Calculated properties

* alpha-quartz SiO2 (P3221), B on Si's site next to interstitial H, charge -1, spin 1/2, about C1 symmetry: hybrid DFT (HSE06) (remark: this charge is never the stable one) net spin on all the B atoms 0.00 electrons, net spin on all the H atoms 0.82 electrons, net spin on all the O atoms 0.18 electrons, net spin on all the Si atoms 0.00 electrons
* a-InGaZnO4 with OH coverage of 6.9 nm⁻², Si atom (in Cl5Si2; bonded to 3 Cl and Si) of the adsorbed product of the step O-H* + Si2Cl6 → O-Si(SiCl3)Cl2* + HCl (SiCl3 = trichlorosilyl), coverage 0.86 per nm²: r²SCAN ΔSCF on r²SCAN+rVV10 geometries (remark: its lab check passed, but had no case like this; one small patch, and a learned potential made the glass; the surface is metastable, as it has a lower form; the product may have lower forms) core-level Si 2p3/2 binding energy (from the vacuum level of the adsorbate-free surface, calibrated to one measured line) 107.91 eV
* amorphous HfO2 with 6.7×10¹⁴ OH/cm², reaction O-H* + Hf(NEtMe)4 → O-Hf(NEtMe)3* + HNEtMe (Hf(NEtMe)4 = tetrakis(ethylmethylamido)hafnium) at a full inhibitor layer of acetylacetone (enol) (bound by Hacac + OH* → C5H7O2* + H2O; 3.3 per nm²), 1.19 nm² cell: HSE06-D3(BJ)//r²SCAN+rVV10 (remark: not checked against measurements; a surface atom is drawn up, over an unknown barrier; an unconfirmed saddle; one patch of a glass that a learned potential made) transition-state energy (relative to the separated reactants) 1.31 eV, shift of the transition-state energy by the inhibitor (inhibited less uninhibited surface, each at its best site) 3.50 eV